{"compound": "amorphous InZnO_x (In/Zn = 1/1)", "system": "O atom (bonded to 3 In and 1 Zn; 2.71 Å from the defect) at interstitial H (charge -1; as H on metal; nearest metals In at 1.7 Å, In at 1.9 Å, In at 2.7 Å, In at 2.8 Å and In at 3.4 Å)", "method": "LAK on r2SCAN geometries", "remark": "such values missed their lab check; a learned potential made the glass; usually not the lowest form at this charge", "¹⁷O QCC (C_Q) [MHz]": 1.39}
{"compound": "a-Al2O3 with a surface OH coverage of 7.2 per nm²", "system": "Mo(CO)6 adsorbed on a full inhibitor layer of butanoic acid (bound by nPrCOOH + OH* → C4H7O2* + H2O; 4.5 per nm²), 1.11 nm² cell", "method": "transition-state theory on rev-vdW-DF2//r2SCAN+rVV10", "remark": "not checked against measurements; one patch of a glass that a learned potential made; the slab has a lower form; with estimated vibrations", "lg(k_des/s⁻¹), molecular desorption, T = 150 °C": 12.8}
{"compound": "CH3Cl adsorbed on Si-terminated tetragonal WSi2(112)", "method": "r2SCAN+rVV10//rev-vdW-DF2", "remark": "the same calculation in rev-vdW-DF2 missed its lab check on binding energies", "Gibbs free energy change on adsorption (harmonic) at 200 °C and 10 Pa [eV]": 0.60, "Gibbs free energy change on adsorption (harmonic) at 300 °C and 10 Pa [eV]": 0.80, "Gibbs free energy change on adsorption (harmonic) at 400 °C and 10 Pa [eV]": 1.00}
{"compound": "polar orthorhombic (Pca21) Hf0.5Zr0.5O2 with In on 12.5% of the cation sites and compensating vacancies on 3.12% of the O sites", "system": "stress-free, one quasi-random Hf14Zr14In4O62 cell, single domain, axis 1 the long one and 3 along the polarization as counted from fluorite", "method": "r2SCAN+rVV10", "remark": "not checked against measurements; functionals disagree widely", "piezoelectric coefficient d33 [pm/V]": -0.1, "piezoelectric strain coefficient d33,f of a laterally clamped film, along c [pm/V]": -1.08}
{"compound": "InGaZnO4 quenched into the amorphous state at 3 K ps⁻¹", "system": "Zn atom (bonded to 5 O; 3.99 Å from the defect) at an O vacancy (charge 0; the missing O was bonded to 1 In, 1 Ga and 1 Zn; nearest metals Ga at 1.5 Å, Zn at 1.8 Å, In at 1.8 Å, In at 3.4 Å and Zn at 3.4 Å)", "method": "HSE06 on r2SCAN geometries", "remark": "such values missed their lab check; a learned potential made the glass", "QCC C_Q for Zn-67 [MHz]": 18.7}
{"compound": "monoclinic P21/c ZrO2 with 12.5% cation-site Ga doping and 3.12% of O sites vacant for charge compensation", "system": "clamped to the polar phase's (001) plane at 0% biaxial strain, in its own lowest orientation, one quasi-random Zr28Ga4O62 cell", "method": "HSE06 on r2SCAN+rVV10 geometries", "remark": "not checked against measurements", "calculated band gap (counting any defect levels) [eV]": 5.24}
{"compound": "C", "space_group": "Fd-3m", "system": "interstitial Si", "method": "r2SCAN with HSE06 band edges", "remark": "a lower state may be missing; not converged with the cell's size; such peaks were too low in GaN", "emission maximum assuming radiative hole capture by a center of charge -1 [eV]": 2.61}
{"compound": "Ru(acac)3-based thermal ALD of ruthenium on ruthenium (0001) with HCOOH as the reactant gas", "system": "doses: 10 Pa for 2 s then 100 Pa for 10 s, with 5 s purges, acac: acetylacetonate", "method": "a mean-field microkinetic model on RPBE//rev-vdW-DF2 (worse than guessing on published processes)", "remark": "this model missed its lab check; the model has no sink for the precursor's carbon, so any that stays limits growth; no growth of Ru; that may be false, as this functional puts deposition too far uphill", "net areal density of Ru atoms added per cycle at 100 °C [atoms/nm²]": 0.00, "net areal density of Ru atoms added per cycle at 200 °C [atoms/nm²]": 0.00, "net areal density of Ru atoms added per cycle at 300 °C [atoms/nm²]": 0.00, "net areal density of Ru atoms added per cycle at 400 °C [atoms/nm²]": 0.00}